First-principles data

NiAgCu$_4$Al$_2$ intermetallic in No. 160, (11$\bar{2}$0) surface, d$_{slab}$ = 8.3 Å | DFT-r2SCAN | average nearest-neighbour interatomic distance 2.464 Å | slab thickness between the outermost nuclei 7.036 Å | smallest interatomic separation 2.373 Å
tin telluride (SnTe$_2$) in No. 164, (0001) surface, d$_{slab}$ = 11.4 Å | DFT-PBEsol | average nearest-neighbour interatomic distance 2.987 Å | slab thickness between the outermost nuclei 8.881 Å | smallest interatomic separation 2.966 Å
BiSF in No. 62, 2D form, 2 monolayers | rVV10 | average nearest-neighbour interatomic distance 2.510 Å | vertical distance between the top and bottom atoms 7.532 Å | mean interlayer distance 4.413 Å
Co$_2$Ni$_7$ intermetallic in No. 162, (11$\bar{2}$0) surface, d$_{slab}$ = 8.5 Å | DFT-r2SCAN | average nearest-neighbour interatomic distance 2.400 Å | slab thickness between the outermost nuclei 7.605 Å | smallest interatomic separation 2.379 Å
TiIrZnGa intermetallic in No. 216, (110) surface, d$_{slab}$ = 10.8 Å | DFT-r2SCAN | average nearest-neighbour interatomic distance 2.560 Å | slab thickness between the outermost nuclei 9.636 Å | smallest interatomic separation 2.458 Å
Mg$_4$YPt$_2$ intermetallic in No. 136, (001) surface, d$_{slab}$ = 8.9 Å | DFT-r2SCAN | average nearest-neighbour interatomic distance 2.675 Å | slab thickness between the outermost nuclei 6.732 Å | smallest interatomic separation 2.587 Å
magnesium aluminum selenide (MgAl$_2$Se$_4$) in No. 166, 2D form, 2 monolayers | HSE06+D3 | average nearest-neighbour interatomic distance 2.387 Å | vertical distance between the top and bottom atoms 22.47 Å | mean interlayer distance 12.96 Å
BaZnOS in Pca21, (100) surface, 6.2 Å film | DFT-HSE06 | average nearest-neighbour interatomic distance 2.146 Å | slab thickness between the outermost nuclei 3.987 Å | smallest interatomic separation 1.881 Å
LaIrAl$_2$ intermetallic in No. 63, (001) surface, d$_{slab}$ = 7.3 Å | DFT-r2SCAN | average nearest-neighbour interatomic distance 2.585 Å | slab thickness between the outermost nuclei 6.078 Å | smallest interatomic separation 2.460 Å
TiAgIn intermetallic, film, in (11$\bar{2}$0) orientation,, ~9 Å thick, outermost Ag replaced by Mg | DFT-PBEsol | average nearest-neighbour interatomic distance 2.797 Å | vertical distance between the top and bottom atoms 7.735 Å | nearest-neighbour distance from a substitution site to the rest of the slab 2.931 Å
titanium tin oxide (Ti$_6$Sn$_2$O) in No. 225, (111) surface, d$_{slab}$ = 19.1 Å | DFT-r2SCAN | average nearest-neighbour interatomic distance 2.296 Å | slab thickness between the outermost nuclei 17.35 Å | smallest interatomic separation 2.047 Å
BaZn$_2$Bi$_2$ intermetallic in No. 139, (100) surface, d$_{slab}$ = 7.5 Å | DFT-r2SCAN | average nearest-neighbour interatomic distance 2.878 Å | slab thickness between the outermost nuclei 4.991 Å | smallest interatomic separation 2.453 Å
CaPdAuGa$_2$ intermetallic, film, in (100) orientation,, around 8 Å in thickness, indices relative to the ordered structure's axes, outermost Au exchanged for Cd | DFT-PBEsol | average nearest-neighbour interatomic distance 2.648 Å | vertical distance between the top and bottom atoms 6.953 Å | nearest-neighbour distance from a substitution site to the rest of the slab 2.716 Å
lead ruthenium bismuth oxide (Pb$_2$RuBiO$_6$), film, in (001) orientation,, around 8 Å in thickness, indices relative to the ordered structure's axes, outermost Pb exchanged for Sr | DFT-PBEsol | average nearest-neighbour interatomic distance 2.048 Å | vertical distance between the top and bottom atoms 7.716 Å | nearest-neighbour distance from a substitution site to the rest of the slab 2.343 Å
NiRhYB$_2$C(100) slab in No. 119, d$_{slab}$ = 5.4 Å | DFT-r2SCAN | average nearest-neighbour interatomic distance 1.857 Å | slab thickness between the outermost nuclei 3.703 Å | smallest interatomic separation 1.444 Å
BaLaPd2Ga2, (11-20) film, about 9 Å thick, with Al for the outermost Ga | DFT-PBEsol | average nearest-neighbour interatomic distance 2.694 Å | vertical distance between the top and bottom atoms 6.986 Å | nearest-neighbour distance from a substitution site to the rest of the slab 2.452 Å
Co$_3$Pt$_4$Ni intermetallic in No. 139, (100) surface, d$_{slab}$ = 5.7 Å | DFT-r2SCAN | average nearest-neighbour interatomic distance 2.611 Å | slab thickness between the outermost nuclei 3.796 Å | smallest interatomic separation 2.583 Å
sodium copper chromium telluride (Na$_2$Cu$_2$CrTe$_4$) in No. 12, (010) surface, d$_{slab}$ = 7.9 Å | DFT-r2SCAN | average nearest-neighbour interatomic distance 2.688 Å | slab thickness between the outermost nuclei 7.184 Å | smallest interatomic separation 2.510 Å
TiRb$_2$Br$_4$I$_2$(010) slab in No. 12, d$_{slab}$ = 7.5 Å | DFT-HSE06 | average nearest-neighbour interatomic distance 2.801 Å | slab thickness between the outermost nuclei 7.297 Å | smallest interatomic separation 2.450 Å
LaInO3 in P63/mmc, (10-10) surface, 13.2 Å film | DFT-HSE06 | average nearest-neighbour interatomic distance 2.154 Å | slab thickness between the outermost nuclei 12.06 Å | smallest interatomic separation 2.007 Å
iron nickel germanide (FeNiGe) in No. 194, (10$\bar{1}$0) surface, d$_{slab}$ = 10.4 Å | DFT-r2SCAN (remark: not the ground state) | average nearest-neighbour interatomic distance 2.390 Å | slab thickness between the outermost nuclei 9.423 Å | smallest interatomic separation 2.262 Å
platinum nickel silicide (Pt$_2$NiSi$_4$) in No. 166, (11$\bar{2}$0) surface, d$_{slab}$ = 5.7 Å | DFT-r2SCAN | average nearest-neighbour interatomic distance 2.306 Å | slab thickness between the outermost nuclei 4.040 Å | smallest interatomic separation 2.227 Å
Mn2Hg5 in P4/mbm, (100) surface, 4.9 Å film | DFT-r2SCAN | average nearest-neighbour interatomic distance 2.831 Å | slab thickness between the outermost nuclei 4.661 Å | smallest interatomic separation 2.795 Å
HfNb$_6$Mo$_2$ intermetallic, film, in (001) orientation,, around 9 Å in thickness, indices relative to the ordered structure's axes, outermost Nb exchanged for Ti | DFT-PBEsol | average nearest-neighbour interatomic distance 2.662 Å | vertical distance between the top and bottom atoms 7.706 Å | nearest-neighbour distance from a substitution site to the rest of the slab 2.526 Å